Calculated properties

1. OH-terminated amorphous HfO₂ (6.7 OH nm⁻²), reaction O-H* + Hf(NMe2)4 → O-Hf(NMe2)3* + HNMe2 (Hf(NMe2)4 = tetrakis(dimethylamido)hafnium) at a full inhibitor layer of aniline (bound by aniline + OH* → C6H6N* + H2O; 4.2 per nm²), less one molecule per cell,, A = 1.19 nm², P = 10 Pa: transition-state theory on ωB97M-V//r2SCAN+rVV10 (remark: not checked against measurements; a surface atom is drawn up, over an unknown barrier; an unconfirmed saddle; one patch of a glass that a learned potential made; with estimated vibrations) Arrhenius activation energy of the reaction from the adsorbed state at 250 °C 1.27 eV, log k (base 10, k in s⁻¹) for the surface reaction from the adsorbed state at 250 °C -3.0, log10 of the reverse rate constant in s⁻¹ at 250 °C 4.6, log10 of the reactive uptake coefficient at 250 °C -12.6
2. gallium(III) nitride (GaN) (space group P6₃mc, #186), shear displacement of 1/3[1-100] across the (0001) slip plane, glide set, ε⊥ = −3% (tension positive), work against the corresponding fixed normal stress included: r2SCAN modulus of the Burgers vector for this slip 1.838 angstrom
3. amorphous indium-zinc oxide (1:5 In:Zn), 12 In atoms, pristine, quenched model 1: r2SCAN (remark: such values missed their lab check, which had only other elements; a learned potential made the glass) mean absolute ¹¹⁵In NQCC (C_Q) over all In nuclei 193 MHz, magnitude of the ¹¹⁵In quadrupole coupling constant C_Q averaged over the 8 atoms with 5 O nearest neighbors 206 MHz, magnitude of the ¹¹⁵In quadrupole coupling constant C_Q averaged over the 4 atoms with 6 O nearest neighbors 166 MHz
4. B4 zinc(II) oxide, F_O, charge +1, atom: Zn with 3 O at 1.92 to 1.93 Å and 1 F at 2.17 Å, 2.2 Å from the defect: r2SCAN QTAIM atomic charge of Zn in the ground state 1.28 e, Bader charge difference Δq of Zn (defective minus pristine crystal) 0.01 e
5. the gas-phase dissociative electron attachment e⁻ + HfCpCl2 → HfCl2 + Cp⁻: PBE0-D3(BJ)//ωB97X-D3(BJ) (remark: not checked against measurements) thermochemical threshold Eth(0 K) 2.95 eV
6. second transition state in the aqueous cleavage of the Ti-N bond of Ti(OH)3-NHTi(OH)3 (a cluster model of the oxidised surface of a nitride of Ti) by HF, 3 further explicit waters, etchant at 1 mol/L, a path on which the metal first binds the new group; at this point: Ti-N breaks: B3LYP-D4/C-PCM length of the Ti–N bond to the leaving group 3.593 angstrom, magnitude of the imaginary vibrational frequency 45 cm-1
7. the reaction SiI3CH3* → CH3* + SiI3* on Si-terminated C49-TiSi2(021) (axes a < c < b): RPBE//rev-vdW-DF2 (remark: a lower path, on which other bonds change too, may exist; only an estimate, as no saddle converged) TS energy vs. gas-phase reactant 1.41 eV
8. gas-phase dissociative ionization e⁻ + iPrOH → iPr + OH⁺ + 2 e⁻, parent molecule: isopropanol: r2SCAN-D4//ωB97X-D3(BJ) thermochemical threshold Eth(0 K) 16.70 eV
9. wurtzite aluminium nitride (space group P6₃mc, #186), V_Al, charge -2, spin 1/2, about Cs symmetry, nucleus: Al with 4 N at 1.86 to 1.90 Å, 1.88 Å from the atom with the most spin: r2SCAN on HSE06 geometries ²⁷Al CQ -4.78 MHz, net spin within the atom's Voronoi cell 0.001 electrons
10. nitrogen substituting for oxygen in amorphous indium gallium zinc oxide (In:Ga:Zn = 1:1:2), at an O site with original bond lengths of 1.79 and 1.85 Å (Ga–O) and 1.94 Å (Zn–O): HSE06 (relaxed in HSE06) (remark: a learned potential made the glass; not checked against measurements, and a related check on crystals missed; the RPA puts such levels lower in energy; one site in one model) (+1/−1) defect level below the bottom of the conduction band 0.92 eV
11. SiO₂ on polar 4H-SiC surfaces, Si atom (bonded to 4 C at 1.80 to 1.87 Å; bonded to the added C; 3.5 Å into the 4H-SiC from the interface at the C face (000-1) of 4H-SiC) at interstitial C (charge +1; spin moment 1 μB; 5.3 Å into the 4H-SiC from the interface at the C face (000-1) of 4H-SiC) in a stack: r2SCAN ΔSCF on HSE06 geometries (remark: atoms' shifts narrowly missed their lab check; one small model of the interface; the mean of any spin-split line; the frozen core made Si's shifts 12% too large in test molecules) ΔEB(Si 2p) relative to the mean EB inside the 4H-SiC without the defect 0.45 eV
12. Ti2 cluster on Ti(0001), most stable cluster geometry obtained, surface reaction not included: PBEsol (remark: the same calculation in r2SCAN+rVV10 missed its lab check; includes a change of the slab's own moment; the program warned about an electronic state; the slab's magnetism may be an artefact) Eb = [n E_adatom/slab − E_cluster/slab − (n − 1) E_slab]/n 0.14 eV, energy cost of splitting off one atom as an isolated adatom 0.28 eV, formation energy per atom relative to the bulk metal 0.60 eV, average energy per atom needed to remove all atoms of the cluster from the surface to vacuum as free atoms 5.23 eV